According to r2SCAN+rVV10, a Cl atom (bonded to Ti of the surface; Cl-surface Ti 2.31 Å; one of 2 alike) of reacted GeCl4 (split into Ge (on Si) and 4 × Cl (on Ti)) on TiSi₂(001) (Strukturbericht C54, clean surface) (coverage = 0.64/nm2) (remark: the thin slab distorts; the surface is metastable, as it has a lower form; other products may be lower) has a height above the topmost non-hydrogen atom of the adsorbate-free surface of 2.3 angstrom. According to r2SCAN+rVV10, an F atom (bonded to Si of the surface; F-surface Si 1.62 Å) of reacted XeF2 (split into Xe (with no bond to the surface) and 2 × F (on Si)) on bare Si₀.₅Ge₀.₅(100) in the p(2×2) buckled-dimer reconstruction (coverage = 0.82/nm2) (remark: one random arrangement of the alloy; other products may be lower) has a height above the topmost non-hydrogen atom of the adsorbate-free surface of 1.0 angstrom. According to r2SCAN+rVV10, a Cl atom (bonded to W; Cl-W 2.27 Å) of intact adsorbed WOCl4 on pristine α-Al₂O₃(0001) (coverage = 0.73/nm2) (remark: partly dissociated, with a bond stretched by over 18%; at best metastable, as a reacted form is lower; a bond of the surface opens) has a height above the topmost non-hydrogen atom of the adsorbate-free surface of 3.0 angstrom. At the r2SCAN+rVV10 level, an F atom (bonded to Mo; F-Mo 1.85 Å) of intact adsorbed MoF6 on bare Al(111) surface (coverage = 0.91/nm2) (remark: at best metastable, as a reacted form is lower) shows a height above the topmost non-hydrogen atom of the adsorbate-free surface of 4.0 angstrom. At the r2SCAN+rVV10 level, a Cl atom (bonded to Sn; Cl-Sn 2.33 Å; one of 3 alike) of intact adsorbed SnCl4 on α-cristobalite SiO₂ (101) with a trimethylsiloxy grafting density of 2.4 nm⁻² and a surface OH density of 2.4 nm⁻² (coverage = 0.61/nm2) (remark: one of several forms of this termination) shows a height above the topmost non-hydrogen atom of the adsorbate-free surface of -1.1 angstrom. According to r2SCAN+rVV10, an F atom (bonded to 3 La of the surface; F-surface La 2.38 to 2.55 Å) of reacted NF3 (split into NO (with O from the slab, on La and O) and 3 × F (on La)) on pristine (0001) facet of hexagonal-phase La₂O₃ (coverage = 0.83/nm2) (remark: other products may be lower) has a height above the topmost non-hydrogen atom of the adsorbate-free surface of 0.4 angstrom. According to r2SCAN+rVV10, an N atom (in C9H16HfN2; bonded to 2 C and Hf, and to Hf of the surface; N-C 1.38 to 1.47 Å, N-Hf 2.30 Å, N-surface Hf 2.37 Å) of the adsorbed product of the step O-Hf(C5H5)(NMe2)2* + O → O-Hf(C5H5)(NMe2)(NMeCH2)* + OH (earlier: HfCp(NMe2)3 binds at O-H and loses NMe2 as HNMe2) on hydroxylated monoclinic HfO₂ (-111) facet with 2.3 terminal OH and 2.3 μ-OH groups per nm² (coverage = 0.76/nm2) (remark: the product may have lower forms) has a height above the topmost non-hydrogen atom of the adsorbate-free surface of 0.6 angstrom. According to r2SCAN+rVV10, a Si atom (bonded to 2 H and 2 Cl, and to 2 N of the surface) of intact adsorbed SiH2Cl2 on β-Si3N4(10-10) with 4.5 NH2 and 4.5 NH per nm² (coverage 0.76 per nm²) has a height above the topmost non-hydrogen atom of the adsorbate-free surface of 0.7 angstrom. At the r2SCAN+rVV10 level, a Cl atom (bonded to Mo; Cl-Mo 2.28 Å) of intact adsorbed MoOCl4 on bare monoclinic ZrO2(-111) (coverage 0.75 per nm²) (remark: partly dissociated, with a bond stretched by over 18%) shows a height above the topmost non-hydrogen atom of the adsorbate-free surface of 2.5 angstrom. According to r2SCAN+rVV10, an F atom (bonded to Ge of the surface; F-surface Ge 1.76 Å) of reacted SF4 (split into F2S (on Ge) and 2 × F (on Ge)) on unpassivated germanium (100) in the p(2×2) tilted-dimer structure (coverage = 0.78/nm2) (remark: other products may be lower) has a height above the topmost non-hydrogen atom of the adsorbate-free surface of 1.2 angstrom.